Calculated properties

[r²SCAN + SOC] AgAlTeS in Cc: valence spin splitting = 18 meV, valence spin splitting coefficient α = 0.30 eV Å, conduction spin splitting = 0.00 meV, conduction spin splitting coefficient α = 0.14 eV Å